DFT results

[GFN1-xTB (tight binding)] trigonal C6NbSi5 (P3m1) (remark: doubtful: the cell is unstable against strain in DFT): bulk modulus = 182 GPa
[HSE06@PBE] Hf3ZrS8 (C2/m): computed smallest direct gap = 1.187 eV
[GGA-PBE] Sc2AlN3 (I4/mmm), +3% uniaxial strain along [110], other dimensions held: computed smallest direct gap = 0.462 eV
[HSE06@PBE] monoclinic BaO4Sn3 (Cm), on the lattice of PbSn3O4: computed band gap = 1.4 eV
[MACE-MPA-0 (machine-learned potential)] monoclinic Al3GaMg2O8 (Cm): bulk modulus = 171 GPa
[MACE-MPA-0+D3(BJ) (machine-learned potential)] Sn3GeSe8 (P-3m1): volume = 25 Å³/atom
[GGA-PBE] rock-salt lead sulfide: computed band gap = 0.3 eV; vs observed: band gap 0.4 eV (bulk)
[revPBE] TaNbN2 (P3m1): energy of formation = -0.8 eV/atom